Simulation summary

## V₃FeCo₄ (I4/mmm), at 7.5 GPa
r2SCAN meta-GGA results
remark: doubtful
N(E) within ~0.4 eV of E_F: 0.908 states/eV per atom
highest spin moment of any atom: 2.291 μB

## Au₂InPd₇Sn₂ (Cm), at 10 GPa
HSE06 hybrid DFT results
N(E) within ~0.4 eV of E_F: 0.290 states/eV per atom

## MgCd2Sc6Pb3 (C2/m)
r2SCAN meta-GGA results
N(E) within ~0.4 eV of E_F: 0.917 states/eV per atom
Voigt–Reuss–Hill shear modulus: 32.87 GPa
modulus of elasticity (Hill average): 84.71 GPa
Poisson's ratio ν_H in the Hill approximation: 0.289
v_L (polycrystal): 3.999 km/s
v_t (polycrystal): 2.179 km/s

## La₆As₂P₃Te (C2/m)
DFT (PBEsol) results
N(E) within ~0.4 eV of E_F: 0.241 states/eV per atom
Voigt–Reuss–Hill shear modulus: 42.67 GPa
modulus of elasticity (Hill average): 107.4 GPa
Poisson's ratio ν_H in the Hill approximation: 0.258
v_L (polycrystal): 4.708 km/s
v_t (polycrystal): 2.689 km/s

## Mg5Ni6Al (Immm), on the lattice of Mg5Pt6Al
AM05 results
N(E) within ~0.4 eV of E_F: 0.504 states/eV per atom

## ZnTi₂O₄ (Cmcm)
DFT (PBEsol) results
N(E) within ~0.4 eV of E_F: 0.403 states/eV per atom

## Fe₂Mn (C2/m), +1.5% uniaxial strain along [010]
r2SCAN meta-GGA results
N(E) within ~0.4 eV of E_F: 0.884 states/eV per atom
highest spin moment of any atom: 2.299 μB

## Cd₂Ta₃O₈ (C2/m)
DFT-LDA results
N(E) within ~0.4 eV of E_F: 0.320 states/eV per atom

## CaCuCl4 (I4/mcm)
optPBE-vdW results
N(E) within ~0.4 eV of E_F: 0.224 states/eV per atom
spin polarisation near the Fermi level: -3.75 %
highest spin moment of any atom: 0.476 μB

## Ti₂WSi₃C₆ (P3m1), on the lattice of Hf2WSi3C6
SCAN results
N(E) within ~0.4 eV of E_F: 0.226 states/eV per atom

## OsInO₄ (P2₁/c)
mTASK results
N(E) within ~0.4 eV of E_F: 0.124 states/eV per atom
spin polarisation near the Fermi level: 49.61 %
highest spin moment of any atom: 2.304 μB

## Fe₅Al₆ (Immm), +0.5% biaxial strain in the (010) plane
DFT (PBEsol) results
N(E) within ~0.4 eV of E_F: 0.892 states/eV per atom
spin polarisation near the Fermi level: -42.31 %
highest spin moment of any atom: 1.772 μB
energy relative to the unstrained structure: 0.548 meV atom⁻¹
mean in-plane stress σ_∥ (positive = tensile): 1.190 GPa